DFT results

Calculations on Cl at a vacancy trap on the Nb sublattice of N$_{3}$Nb$_{4}$ in I4/mmm, tetragonal (minimum-energy V_Nb site, Cl neighbors: 5 Nb + 8 N, incl. E$_{f}$(V_Nb), μ_Cl from HCl consumed and H$_{2}$ formed, μ_Nb from elemental Nb) with PBEsol on rescaled r²SCAN geometries (remark: not checked against measurements) yield a solution energy (without zero-point energy) of 2.81 eV and a solution energy (with zero-point energy from r2SCAN) of 2.81 eV. Calculations on SiHI$_{2}$ on C$_{6}$H$_{6}$-covered C54 TiSi$_{2}$(111) (Si-terminated, initially 1.7 C$_{6}$H$_{6}$/nm²) (1.82 nm² of surface per periodic cell) with r²SCAN+rVV10//rev-vdW-DF2 (remark: the same calculation in rev-vdW-DF2 missed its lab check on clean surfaces) yield a formation energy (against HI(g), SiH4(g) and H2(g)) of -2.72 eV. With DD-RSH-CAM, we obtain for Cr on Sb's site in BiSbTe3 in P2/m (an ordered alloy) (remark: this charge state isn't settled) a distance from the Cr atom to its nearest neighbour, Te (charge -1) of 2.88 Å and a displacement of the Cr atom from the lattice site (charge -1) of 0.17 Å. With DD-PBE0 on r²SCAN+rVV10 geometries, we obtain for anatase TiO2 with 1 Er for Ti and 1 F for O in 16 formula units (lowest arrangement found, stress-free, space group Pm) (remark: not checked against measurements; 4f levels left out) a calculated band gap of 3.61 eV. With r²SCAN, we obtain for Ir on Pd's site in Pd2Si in P-62m (the lowest of the inequivalent sites) (remark: not checked against measurements) a solution energy (against bulk Ir and bulk Pd) of 0.20 eV. With LAK ΔSCF on r²SCAN geometries, we obtain for an O atom (neighbours In at 2.07 Å (which has 6 O), In at 2.16 Å (6 O), In at 2.19 Å (5 O), In at 2.21 Å (5 O)) in a-InGaO (In:Ga = 1:1) (quenched, defect-free, sample ID 7) (remark: not checked against measurements; a learned potential made the glass) a core-level O 1s binding-energy shift (relative to its element's mean in the defect-free film) of 0.17 eV. With rev-vdW-DF2, we obtain for SiH$_{4}$* ⟶ SiH$_{3}$* + H* on a 3.4 nm⁻² EtCp-precovered, Si-terminated CoSi$_{2}$(111) surface (1.49 nm² of surface per periodic cell) (remark: the layer has a lower arrangement that the search missed; the barrier may be too high, as the path starts above the reactants' lowest state; DFT didn't follow the whole path) a Si-H distance in the transition state (breaking bond) of 1.54 Å, a magnitude of the transition state's imaginary frequency (rigid slab) of 27 cm-1, a net Bader charge on the adsorbate in the transition state of -0.01 e and a zero-point correction to the forward barrier of -0.01 eV. Calculations on Os migration by the vacancy mechanism in NiAl in Pm-3m (starting from Os on Al's site and a vacancy of Al, whose lowest pair has Os moved to Ni's site) with optB86b-vdW on r²SCAN geometries (remark: not checked against measurements; a lower, disordered structure isn't counted; an upper bound; activation energies built on it missed their lab check) yield a migration barrier (in all three dimensions) of 1.94 eV and a top of the highest hop in which the guest moves (above the lowest guest-vacancy pair) of 1.25 eV. Calculations on the reaction in water with H$_{2}$O and Si(OH)$_{3}$(OSc(OH)$_{2}$(H$_{2}$O)) as reactants and Si(OH)$_{4}$ and Sc(OH)$_{3}$(H$_{2}$O) as products (1 mol dm⁻³ in pure water, undissociated forms, no explicit solvent) with PBE0-D3(BJ)/SMD//B3LYP-D4 (remark: checked against only a few measurements) yield a Gibbs energy of reaction at 25 °C of 20.3 kJ/mol. With DD-PBE0 on HSE06 geometries, we obtain for Li on Zn's site next to a vacancy of O in wurtzite ZnO in P63mc (charge 0, spin 1/2, about Cs symmetry, nucleus: Zn with 3 O at 1.93 to 1.94 Å, 3.27 Å from the atom with the most spin) (remark: this charge is never the stable one) a quadrupole coupling eQVzz/h of ⁶⁷Zn of 42.0 MHz and a net spin on the atom (in its Voronoi cell) of 0.177 electrons. Calculations on a self-supporting film (orientation (0001), thickness 3.02 nm) of molybdenum monophosphide in P-6m2, hexagonal (19 atomic layers thick, Mo-terminated top and bottom, top side covered with 5.5 ordered F adatoms per nm², current in the [1-100] direction at 300 K) with PBEsol + non-self-consistent spin-orbit coupling on rescaled r²SCAN geometries (remark: not checked against measurements) yield a ballistic conductance per width of 22.8 G₀/nm, a ballistic conductance per cross-sectional area of 0.589 ×10¹⁵ S/m², a ratio to the bulk's ballistic conductance per area of 0.951, a ratio to the bulk's conductivity (at the same constant relaxation time) of 0.609 and a ratio to the clean film's ballistic conductance (along the same crystal direction) of 0.947. With r²SCAN, we obtain for wz-AlN:Sr,Ge with 25% Sr and 25% Ge as percentages of all cation sites (relaxed lattice parameters and positions (zero stress), one Al$_{24}$Sr$_{12}$Ge$_{12}$N$_{48}$ SQS, no configurational averaging) a static permittivity perpendicular to c (at fixed strain) of 11.06 and a static permittivity along c (at fixed strain) of 13.23. With PBEsol ΔSCF on HSE06 geometries, we obtain for an Al atom (bonded to 5 O at 1.80 to 2.00 Å; bonded to the added O; 3.5 Å into the amorphous Al2O3 from the interface) at interstitial O (charge -2; 1.8 Å into the amorphous Al2O3 from the interface) in a stack of a-Al$_{2}$O$_{3}$ on a-InGaZnO$_{4}$ (remark: atoms' shifts narrowly missed their lab check; one small model of the interface; includes a wider rearrangement of the stack; atoms move off their sites; the frozen core made Al's shifts 12% off in test molecules) a core-level Al 2p binding-energy shift (relative to the mean line inside the amorphous Al2O3 without the defect) of -0.60 eV, an initial-state part of the Al 2p shift (relative to the mean line inside the amorphous Al2O3 without the defect) of -0.58 eV and a final-state (screening) part of the Al 2p shift (relative to the mean line inside the amorphous Al2O3 without the defect) of -0.02 eV. Calculations on the reaction SiH4* → SiH3* + H* on Si-terminated Mo3Si(110) precovered with 17.7 F per nm² (1.35 nm² cell) with rev-vdW-DF2 (remark: this method missed its lab check on clean surfaces' barriers; the surface itself rearranges; it may split as it lands; the barrier may be too high, as the path starts above the reactants' lowest state; the layer rearranges into a higher form than its reference, and a lower one may exist) yield an activation barrier from the adsorbed reactant of 2.28 eV. With PBEsol on r²SCAN geometries, we obtain for Sb migration by the vacancy mechanism in RuTi in Pm-3m (on Ti's site, paired with a vacancy of Ti) (remark: the same calculation in r2SCAN missed its lab check) an activation energy of diffusion at a fixed vacancy concentration of 2.51 eV. With optB88-vdW//rev-vdW-DF2, we obtain for the reaction cyclo[C(CH2CH3)(SiCl2)CHCHCHCH]* → cyclo[C(CH2CH3)(SiCl)CHCHCHCH]* + Cl* on Ni/Si-terminated NiSi(010) (axes b < a < c) (remark: the same calculation in rev-vdW-DF2 missed its lab check; the saddle has no imaginary mode on a rigid slab) an activation barrier from the adsorbed reactant of 0.34 eV.